Computed values

Compound, System, Theory, Remark, Total electron-impact ionization cross section at 100 eV [Å²], Total electron-impact ionization cross section at 200 eV [Å²], Total electron-impact ionization cross section at 500 eV [Å²], Total electron-impact ionization cross section at 1000 eV [Å²]
gaseous B(GeH3)Cl2, name: dichloro(germyl)borane, binary-encounter-Bethe (BEB) theory on G0W0 levels//ωB97X-D3(BJ), not checked against measurements, 12.5, 9.41, 5.30, 3.15